Calculated properties

When an O atom (bonded to 2 In and 2 Ga; 3.42 Å from the defect) at an O vacancy (charge +2; the missing O was bonded to 1 In, 1 Ga and 2 Zn; nearest metals In at 2.4 Å, Zn at 2.4 Å, Ga at 2.6 Å, Zn at 3.0 Å and Zn at 3.2 Å) in InGaZnO4 quenched into the amorphous state at 270 K ps⁻¹ is calculated with DFT (r2SCAN) (remark: such values missed their lab check; a learned potential made the glass; the sign means little, as η is near 1), the ¹⁷O quadrupolar coupling constant C_Q is 3.70 MHz and the asymmetry parameter η of the electric field gradient tensor is 0.91.